Simulation summary

formula, symmetry, functional, longitudinal wave velocity of the polycrystalline aggregate [km s⁻¹], polycrystalline transverse sound velocity [km s⁻¹], Debye characteristic temperature from elastic data [K]
BaSr3Mg2Sb3As, Cm, PBEsol, 3.752, 2.132, 220.0